Simulation summary

When CdPb3SeTe3 (Pmmm) (-3.6% strain along [010], no Poisson relaxation) is calculated with GFN1-xTB (tight binding) (remark: without LO-TO splitting), the highest Γ-point phonon frequency is 162 cm⁻¹.

When a freestanding sheet of carbon (uniaxial strain ε_yy = +2%, y in-plane and ⊥ shortest lattice vector) is calculated with revPBE (remark: doubtful: the k-mesh, or the interpolation on it, may be too coarse; without LO-TO splitting), the highest Γ-point phonon frequency is 1521 cm⁻¹.